Computed values

Q: What does r²SCAN on HSE06 geometries give for the F interstitial in zinc-blende SiGe (an ordered alloy, charge 0, spin 1/2, about Cs symmetry, nucleus: Ge with 4 Si at 2.38 to 2.41 Å, 3.27 Å from the atom with the most spin, mean of 2 alike) (remark: this charge is never the stable one; the isotropic part lacks core polarization)?
A: The isotropic ⁷³Ge hyperfine constant is -15.4 MHz and the ⁷³Ge dipolar hyperfine constant T (A∥ = a<sub>iso</sub> + 2T) is 0.36 MHz.